Computed values

formula	case	method	remark	core-level Pt 4f7/2 binding energy (from the Fermi level, calibrated to one measured line) [eV]	core-level Pt 4f7/2 binding-energy shift (relative to the substrate's own line) [eV]	initial-state part of the Pt 4f7/2 shift (relative to the substrate's own line) [eV]	final-state (screening) part of the Pt 4f7/2 shift (relative to the substrate's own line) [eV]
bare Pt(111) surface	surface Pt atom (bonded to 9 Pt, and to C of the adsorbate; 0.2 Å above the adsorbate-free surface's top heavy atom; one of 2 alike) beside reacted AlMe3 (split into CH3Al (on Pt) and 2 × CH3 (on Pt)), adsorbed at a surface density of 0.94 × 10¹⁴ per cm²	r2SCAN ΔSCF on r2SCAN+rVV10 geometries	its lab check passed, but had no case like this; other products may be lower	71.54	0.48	0.01	0.47